NbFe2Te3 (space group P21/m, No. 11), nanosheet, 2-layer slab / HSEsol / magnetic moment per atom 0.80 μB per atom
Fe5O8, (110) film, about 10 Å thick / r2SCAN / magnetic moment per atom 1.23 μB per atom
NpAs2 (space group P4/nmm, No. 129), (1 0 0)-oriented surface, 3.9 Å thick / PBEsol+SOC / magnetic moment per atom 0.90 μB per atom
MgFeIr2 (space group Fm-3m) / PBEsol+SOC / magnetic moment per atom 0.99 μB per atom
ScCoGe, (10-10) film, about 11 Å thick (on the ordered crystal's own axes), with Hf for the outermost Sc / PBEsol (remark: doubtful) / magnetic moment per atom 0.05 μB per atom
PdNi4, (110) film, about 9 Å thick ({100} on the underlying cubic axes), with Fe for the outermost Pd / HISS (remark: doubtful: the run may have ended in a false, metastable or unconverged electronic or spin state) / magnetic moment per atom 1.05 μB per atom
Co2Pd2Ni5 (space group C2/m, No. 12) / r2SCAN / magnetic moment per atom 0.92 μB per atom
CoFe (space group R-3m, No. 166) / PBEsol / magnetic moment per atom 2.21 μB per atom; vs measured: CoFe (phase not stated): saturation moment per atom = 2.4 μB (293 K)
RuCoGa2 (space group Fm-3m, No. 225), (1 1 0)-oriented surface, 4.1 Å thick / r2SCAN / magnetic moment per atom 0.55 μB per atom
BaCuNiF6 (space group C2, No. 5) / r2SCAN / magnetic moment per atom 0.33 μB per atom
FeCo3Pd2 (space group P-3m1, No. 164), (10-10)-oriented surface, 6.8 Å thick / HSE06 / magnetic moment per atom 1.66 μB per atom
NaVF4 (space group P21/c, No. 14) / HISS / magnetic moment per atom 0.33 μB per atom
Cs2InCrCl6 (space group Fm-3m, No. 225) / PBEsol+U (remark: not the ground state) / magnetic moment per atom 0.30 μB per atom
Nb2CoNi3 (space group P63/mmc, No. 194) / HSE06 / magnetic moment per atom 0.85 μB per atom
FeRh5Ga4 (space group P4/mmm, No. 123), (1 1 0)-oriented surface, 8.4 Å thick / HSE06 / magnetic moment per atom 0.45 μB per atom
Ca4FeO5 (space group I4/m, No. 87), (1 0 0)-oriented surface, 14.7 Å thick / HSE06 / magnetic moment per atom 0.40 μB per atom
CrNiN2 (space group I-42d), (110) surface, 9.1 Å film / r2SCAN (remark: doubtful) / magnetic moment per atom 0.00 μB per atom
A-type Sm2O3, (0001)-oriented surface, 17.3 Å thick / PBEsol / magnetic moment per atom 2.00 μB per atom
Ni6AgBi (space group P4/mmm) / HSE06 (remark: doubtful) / magnetic moment per atom 0.44 μB per atom
Ti2In5, (100) film, about 10 Å thick, with Cd for the outermost In / PBEsol / magnetic moment per atom 0.20 μB per atom
NiCu (space group Pnma, No. 62), (1 0 0)-oriented surface, 7.0 Å thick / PBEsol / magnetic moment per atom 0.23 μB per atom
Na3CrO4, (100)-oriented film, film thickness ~10 Å, plane indexed on the ordered lattice, Se replacing the outermost O atoms / HSE06 / magnetic moment per atom 0.12 μB per atom
CuO2Br, (11-20)-oriented film, film thickness ~9 Å, plane indexed on the ordered lattice, Ni replacing the outermost Cu atoms / HSE06 / magnetic moment per atom 0.37 μB per atom
FeCo2Pt5Ni2 (space group P2/m), (110) surface, 9.2 Å film / r2SCAN / magnetic moment per atom 1.15 μB per atom